DFT results

CuCr4VSe8 [F-43m] | r2SCAN shifted to the HSE06 gap | refractive index n (λ → ∞) 3.72 | ε_inf 13.8 | RI at 589 nm 2.64 | direct-transition absorption onset at α = 1 × 10⁴ cm⁻¹ 1.29 eV | calculated onset–gap separation (E_onset − E_gap) 0.35 eV | direct-transition absorption onset at α = 10 × 10⁴ cm⁻¹ 1.29 eV
Cl4O2Rb2U [C2/m, No. 12] | r2SCAN shifted to the HSE06 gap with spin–orbit coupling | refractive index n (λ → ∞) 1.72 | ε_inf 2.95 | RI at 589 nm 1.75 | birefringence in the long-wavelength limit 0.029 | Δn at 589 nm 0.047 | Abbe number Vd 32
IPaS2 [Pmmn, No. 59] | r2SCAN shifted to the HSE06 gap with spin–orbit coupling | refractive index n (λ → ∞) 2.77 | ε_inf 7.68 | RI at 589 nm 3.38 | birefringence in the long-wavelength limit 0.203 | Δn at 589 nm 0.289 | direct-transition absorption onset at α = 1 × 10⁴ cm⁻¹ 1.68 eV
Nd2(HPO3)3·H2O [P21/c] | r2SCAN shifted to the HSE06 gap | refractive index n (λ → ∞) 1.67 | ε_inf 2.79 | RI at 589 nm 1.69 | birefringence in the long-wavelength limit 0.040 | Δn at 589 nm 0.042 | Abbe number Vd 64
RbLi6NpO6 [R-3m] | r2SCAN shifted to the HSE06 gap | refractive index n (λ → ∞) 1.80 | ε_inf 3.23 | RI at 589 nm 1.83 | birefringence in the long-wavelength limit 0.059 | Δn at 589 nm 0.063 | Abbe number Vd 37
Ba5S17Sb8 [C2/c, No. 15] | r2SCAN+rVV10 shifted to the HSE06 gap | refractive index n (λ → ∞) 2.73 | ε_inf 7.47 | RI at 589 nm 3.07 | birefringence in the long-wavelength limit 0.379 | Δn at 589 nm 0.589 | direct-transition absorption onset at α = 1 × 10⁴ cm⁻¹ 2.49 eV
SrCuPS4 [I-4] | r2SCAN+rVV10 shifted to the HSE06 gap | refractive index n (λ → ∞) 2.27 | ε_inf 5.17 | RI at 589 nm 2.40 | birefringence in the long-wavelength limit 0.201 | Δn at 589 nm 0.226 | Abbe number Vd 13
barium manganese iridium oxide (Ba3Mn2IrO9) [R-3m, No. 166] | r2SCAN+U shifted to the HSE06 gap | refractive index n (λ → ∞) 2.39 | ε_inf 5.70 | RI at 589 nm 2.75 | birefringence in the long-wavelength limit 0.345 | Δn at 589 nm 0.948 | direct-transition absorption onset at α = 1 × 10⁴ cm⁻¹ 1.69 eV
sodium thallium molybdenum bromide (NaTlMoBr6) [P-31c, No. 163] | r2SCAN+U+rVV10 shifted to the HSE06 gap | refractive index n (λ → ∞) 2.35 | ε_inf 5.51 | RI at 589 nm 2.22 | birefringence in the long-wavelength limit 0.133 | Δn at 589 nm 0.073 | direct-transition absorption onset at α = 1 × 10⁴ cm⁻¹ 1.18 eV
magnesium zinc oxide (Mg3ZnO4) [Pmmm, No. 47] | r2SCAN shifted to the HSE06 gap | refractive index n (λ → ∞) 1.77 | ε_inf 3.13 | RI at 589 nm 1.79 | birefringence in the long-wavelength limit 0.013 | Δn at 589 nm 0.014 | Abbe number Vd 55
SrAlNbO5 [C2/c] | r2SCAN shifted to the HSE06 gap | refractive index n (λ → ∞) 1.94 | ε_inf 3.78 | RI at 589 nm 1.99 | birefringence in the long-wavelength limit 0.044 | Δn at 589 nm 0.056 | Abbe number Vd 29
Br3Cl3NbRb [R3m, No. 160] | r2SCAN+rVV10 shifted to the HSE06 gap | refractive index n (λ → ∞) 2.05 | ε_inf 4.19 | RI at 589 nm 2.29 | birefringence in the long-wavelength limit 0.018 | Δn at 589 nm 0.069 | direct-transition absorption onset at α = 1 × 10⁴ cm⁻¹ 2.45 eV
Dy4Si3S12 [P21/c] | r2SCAN shifted to the HSE06 gap | refractive index n (λ → ∞) 2.33 | ε_inf 5.41 | RI at 589 nm 2.43 | birefringence in the long-wavelength limit 0.026 | Δn at 589 nm 0.033 | Abbe number Vd 18
strontium nickel ruthenium oxide (Sr3NiRu2O9) [P-3m1, No. 164] | r2SCAN+U shifted to the HSE06 gap | refractive index n (λ → ∞) 2.50 | ε_inf 6.25 | RI at 589 nm 2.74 | birefringence in the long-wavelength limit 0.004 | Δn at 589 nm 0.000 | direct-transition absorption onset at α = 1 × 10⁴ cm⁻¹ 2.61 eV
rubidium europium chloride (RbEuCl3) [R3c, No. 161] | r2SCAN+rVV10 shifted to the HSE06 gap | refractive index n (λ → ∞) 1.63 | ε_inf 2.65 | RI at 589 nm 1.66 | birefringence in the long-wavelength limit 0.011 | Δn at 589 nm 0.012 | Abbe number Vd 26
lanthanum gallium tin sulfide (LaGa3SnS7) [P2_1/c, No. 14] | r2SCAN shifted to the HSE06 gap | refractive index n (λ → ∞) 2.47 | ε_inf 6.09 | RI at 589 nm 2.63 | birefringence in the long-wavelength limit 0.057 | Δn at 589 nm 0.067 | Abbe number Vd 12
As2HgO7Sr [P-1, No. 2] | r2SCAN shifted to the HSE06 gap | refractive index n (λ → ∞) 1.85 | ε_inf 3.43 | RI at 589 nm 1.89 | birefringence in the long-wavelength limit 0.036 | Δn at 589 nm 0.039 | Abbe number Vd 32
FSe [P1, No. 1] | r2SCAN+rVV10 shifted to the HSE06 gap | refractive index n (λ → ∞) 2.16 | ε_inf 4.67 | RI at 589 nm 2.45 | birefringence in the long-wavelength limit 0.469 | Δn at 589 nm 0.838 | direct-transition absorption onset at α = 1 × 10⁴ cm⁻¹ 2.26 eV
silver cadmium indium selenide (AgCdInSe3) [Cm, No. 8] | r2SCAN+rVV10 shifted to the HSE06 gap | refractive index n (λ → ∞) 2.72 | ε_inf 7.38 | RI at 589 nm 2.74 | birefringence in the long-wavelength limit 0.068 | Δn at 589 nm 0.330 | direct-transition absorption onset at α = 1 × 10⁴ cm⁻¹ 0.77 eV
V2ICl5 [P1] | r2SCAN+U+rVV10 shifted to the HSE06 gap | refractive index n (λ → ∞) 2.03 | ε_inf 4.12 | RI at 589 nm 2.17 | birefringence in the long-wavelength limit 0.234 | Δn at 589 nm 0.349 | direct-transition absorption onset at α = 1 × 10⁴ cm⁻¹ 2.47 eV
dysprosium copper sulfide (DyCuS2) [Pnma, No. 62] | r2SCAN shifted to the HSE06 gap | refractive index n (λ → ∞) 2.59 | ε_inf 6.72 | RI at 589 nm 2.80 | birefringence in the long-wavelength limit 0.121 | Δn at 589 nm 0.187 | direct-transition absorption onset at α = 1 × 10⁴ cm⁻¹ 2.90 eV
GeO8PaV2 [Cmm2, No. 35] | r2SCAN+U shifted to the HSE06 gap | refractive index n (λ → ∞) 2.27 | ε_inf 5.17 | RI at 589 nm 2.39 | birefringence in the long-wavelength limit 0.075 | Δn at 589 nm 0.087 | direct-transition absorption onset at α = 1 × 10⁴ cm⁻¹ 2.63 eV
sodium gold oxide (Na5AuO4) [C2/m, No. 12] | r2SCAN shifted to the HSE06 gap | refractive index n (λ → ∞) 1.82 | ε_inf 3.32 | RI at 589 nm 1.88 | birefringence in the long-wavelength limit 0.258 | Δn at 589 nm 0.298 | Abbe number Vd 17
silver beryllium chloride (AgBeCl3) [P2_1/c, No. 14] | r2SCAN+rVV10 shifted to the HSE06 gap | refractive index n (λ → ∞) 1.78 | ε_inf 3.16 | RI at 589 nm 1.80 | birefringence in the long-wavelength limit 0.033 | Δn at 589 nm 0.035 | Abbe number Vd 44
I6PuSb [C2, No. 5] | r2SCAN+rVV10 shifted to the HSE06 gap | refractive index n (λ → ∞) 2.24 | ε_inf 5.00 | RI at 589 nm 2.35 | birefringence in the long-wavelength limit 0.045 | Δn at 589 nm 0.056 | direct-transition absorption onset at α = 1 × 10⁴ cm⁻¹ 2.82 eV
cesium protactinium chloride (CsPaCl5) [C2/c, No. 15] | r2SCAN+rVV10 shifted to the HSE06 gap | refractive index n (λ → ∞) 1.70 | ε_inf 2.88 | RI at 589 nm 1.72 | birefringence in the long-wavelength limit 0.059 | Δn at 589 nm 0.063 | Abbe number Vd 45
CuGeIrS4 [Imma, No. 74] | r2SCAN shifted to the HSE06 gap | refractive index n (λ → ∞) 3.26 | ε_inf 10.6 | RI at 589 nm 3.75 | birefringence in the long-wavelength limit 0.128 | Δn at 589 nm 0.289 | direct-transition absorption onset at α = 1 × 10⁴ cm⁻¹ 1.58 eV
cesium rhenium iodide (Cs2ReI6) [Fm-3m, No. 225] | r2SCAN+rVV10 shifted to the HSE06 gap | refractive index n (λ → ∞) 2.22 | ε_inf 4.94 | RI at 589 nm 2.53 | direct-transition absorption onset at α = 1 × 10⁴ cm⁻¹ 2.36 eV | calculated onset–gap separation (E_onset − E_gap) 0.31 eV | direct-transition absorption onset at α = 10 × 10⁴ cm⁻¹ 2.53 eV
anti-K2NiF4-type Bi2Ca4O | r2SCAN+rVV10 shifted to the HSE06 gap | refractive index n (λ → ∞) 2.91 | ε_inf 8.48 | RI at 589 nm 3.57 | birefringence in the long-wavelength limit 0.111 | Δn at 589 nm 0.266 | direct-transition absorption onset at α = 1 × 10⁴ cm⁻¹ 1.74 eV
indium phosphide (InP) | r2SCAN+rVV10 shifted to the HSE06 gap | refractive index n (λ → ∞) 3.02 | ε_inf 9.13 | RI at 589 nm 3.40 | direct-transition absorption onset at α = 1 × 10⁴ cm⁻¹ 1.46 eV | calculated onset–gap separation (E_onset − E_gap) 0.04 eV | direct-transition absorption onset at α = 10 × 10⁴ cm⁻¹ 2.71 eV; vs lab value: refractive index = 3.45 (zincblende, 298 K), electronic permittivity = 9.6 (cubic)
CuInAt4 [I-4] | r2SCAN shifted to the HSE06 gap with spin–orbit coupling | refractive index n (λ → ∞) 2.65 | ε_inf 7.05 | RI at 589 nm 3.05 | birefringence in the long-wavelength limit 0.056 | Δn at 589 nm 0.148 | direct-transition absorption onset at α = 1 × 10⁴ cm⁻¹ 1.04 eV
erbium bismuth oxide (ErBiO4) [C2/c, No. 15] | r2SCAN shifted to the HSE06 gap | refractive index n (λ → ∞) 2.25 | ε_inf 5.06 | RI at 589 nm 2.43 | birefringence in the long-wavelength limit 0.124 | Δn at 589 nm 0.136 | direct-transition absorption onset at α = 1 × 10⁴ cm⁻¹ 2.31 eV